Computed values

glassy InGaZnO4, Ga atom (bonded to 4 O; 3.99 Å from the defect) at interstitial H (charge -1; as H on metal; nearest metals Ga at 1.8 Å, In at 2.0 Å, Zn at 2.3 Å, Ga at 2.9 Å and In at 3.2 Å); LAK on r²SCAN geometries (remark: such values missed their lab check; a learned potential made the glass; usually not the lowest form at this charge; includes a lasting rearrangement of the glass); ⁷¹Ga quadrupolar coupling constant C_Q -13.7 MHz